r²SCAN run on K2ZnGe3 in P6/mmm, no spin finished: bulk modulus = 34 GPa
PBE run on C14 Laves phase EuMg₂ finished: bulk modulus = 28 GPa
r²SCAN run on half-Heusler LiMgAs finished: bulk modulus = 51 GPa
r²SCAN run on La2Mn2O3Se2 in I4/mmm finished: bulk modulus = 83 GPa
PBE run on cubic perovskite KZnF3 in Pm-3m finished: bulk modulus = 70 GPa [lab value: bulk modulus = 79.97 GPa (cubic perovskite, 295 K, adiabatic, from single-crystal elastic constants, ultrasonic pulse)]
r²SCAN run on RbGdHgS3 in Cmcm finished: bulk modulus = 28 GPa
r2SCAN+U run on Cu₄VSeCl₆ in F4̄3m finished: bulk modulus = 45 GPa
r²SCAN run on ScMgSn in I4/mmm finished: bulk modulus = 65 GPa
r²SCAN run on MgBe₂O₃ in Cmc2₁ finished: bulk modulus = 186 GPa
r²SCAN run on ThCr2Si2-type LaNi₂As₂ finished: bulk modulus = 93 GPa
r²SCAN run on gadolinium diboride in P6/mmm finished: bulk modulus = 150 GPa
r2SCAN+rVV10 run on barium sulfite in P2₁/m finished: bulk modulus = 60 GPa